Calculated properties

formula	space group	case	theory	remark	mode-averaged phonon scattering rate at 2 THz due solely to defect-induced mass disorder [ns⁻¹]	mode-averaged phonon scattering rate at 3 THz due solely to defect-induced mass disorder [ns⁻¹]	mode-averaged phonon scattering rate at 4 THz due solely to defect-induced mass disorder [ns⁻¹]	mode-averaged phonon scattering rate at 6 THz due solely to defect-induced mass disorder [ns⁻¹]	mode-averaged phonon scattering rate at 8 THz due solely to defect-induced mass disorder [ns⁻¹]	mode-averaged phonon scattering rate at 12 THz due solely to defect-induced mass disorder [ns⁻¹]
4H-silicon carbide	P6_3mc, No. 186	B substitutional on C, 1×10²⁰ cm⁻³ defects of charge -1 on quasi-cubic C sites of the 4H lattice, ignoring scattering by free carriers	HSE06 (partly with r2SCAN force constants) + T-matrix and Boltzmann transport	the same calculation in r2SCAN missed its lab check on dopants that give free carriers; the change in the bonds probably reaches beyond the atoms calculated	0.00013	0.00065	0.0021	0.012	0.048	0.083